Simulation summary

When C3IN (P2_1/m, No. 11) is calculated with r2SCAN+D3(BJ), the lowest optical phonon at the zone centre (negative if imaginary) is 32.04 cm⁻¹.

We ran PBEsol on Au3HfS4 (P-43m, No. 215) and found that its bulk modulus is 31 GPa.

We ran optB88-vdW on Fe6La3Si2Ge (C2/m, No. 12) (remark: doubtful: it includes the strain energy of another functional's geometry) and found that its formation energy is -0.33 eV per atom.

When C2HgN2Te2 (P2_1/c, No. 14) is calculated with r2SCAN+D3(BJ) (remark: doubtful: it relaxed to a cell whose proportions differ from the given one's by over 8%), the mean electron effective mass is 1.11 electron masses.